According to r2SCAN on r2SCAN+rVV10 geometries, an As atom (bonded to 3 H, and to Hf of the surface) of intact adsorbed AsH3 on hydroxylated monoclinic HfO<sub>2</sub> (001) facet with 7.6 μ-OH groups per nm² (coverage = 0.95/nm2) has a Bader charge on As in the ground state of 0.72 e, a Bader charge of As with the core hole (hole charge included) of 0.55 e and a Bader electrons gained by the adsorbate upon core-hole creation (overestimates the charge transfer) of 0.17.
At the DFT-r2SCAN level, the B–vacancy complex (B<sub>Ga</sub>–V<sub>As</sub>) in gallium arsenide (GaAs) (charge +3, atom: As with 1 B at 2.05 Å and 3 Ga at 2.52 to 2.53 Å, 2.1 Å from the defect) shows a ground-state Bader charge of As of -0.51 e and a defect-induced change in the Bader charge on arsenic of 0.16 e.
According to DFT-r2SCAN, the Zn–vacancy complex (Zn<sub>Ga</sub>–V<sub>As</sub>) in CuAu-type In<sub>0.5</sub>Ga<sub>0.5</sub>As (alternating In and Ga (001) planes (real alloy largely random), charge state 0) (remark: the vacancy's electrons may be shared out unevenly) has a mean Bader charge on 2 As atoms at 4.4 Å from the defect centre of -0.69 e, a mean Bader charge on 2 In atoms at 5.0 Å from the defect centre of 0.70 e and a Bader effective charge of an individual Ga atom at a distance of 5.0 Å from the defect center of 0.68 e.